orthorhombic Ti2Ta2CoRu3Al8 [Fmm2, no. 42]; GGA-PBEsol; mean density of states in a window of roughly ±0.4 eV centred on EF 0.658 states/eV per atom; TiTaCo2Al4–TiTaRu2Al4 mixing energy (P4mm endmembers as reference) 8.663 meV atom⁻¹
Sc3URe8 [P3m1], neutral Re vacancy (site 3 of 4), 36-atom cell; GGA-PBEsol; average outward breathing displacement of the defect's nearest neighbours -0.051 angstrom; maximum host-atom displacement Δr_max 0.211 angstrom
Ag21Al2Sn [Immm]; MACE-MPA-0 (machine-learned potential); vt (polycrystal) 1.554 km s⁻¹; Debye temperature derived from elastic moduli 199.0 K
rhombohedral Sc4Hf3ZrN8 [R-3m, no. 166], neutral Sc monovacancy (V_Sc) (site 2 of 2), 32-atom cell, from the pure elements; HSE (remark: doubtful: it includes the strain energy of another functional's geometry); formation energy 3.82 eV
tetragonal RbAgC2 [P4/mmm, no. 123]; GGA-PBEsol; computed Eg^dir 2.582 eV
hexagonal Mn4AuC2As [P-6m2, no. 187], neutral Mn monovacancy (V_Mn) (site 2 of 2), 32-atom cell; r2SCAN+rVV10; mean density of states in a window of roughly ±0.4 eV centred on EF 0.466 states/eV per atom; near-EF spin polarization -25.51 %; total spin moment ms of the cell 36.94 Bohr magnetons; largest atomic spin magnetic moment 2.749 Bohr magnetons
monoclinic Cd5SSe2Te2(010) slab [Cm, no. 8], 6.6 Å film; r²SCAN; conduction band minimum below the vacuum level 3.84 eV
cubic ZrCd3(111) slab [Pm-3m, no. 221], 10.0 Å film; GGA-PBEsol; computed energy band gap 0.00 eV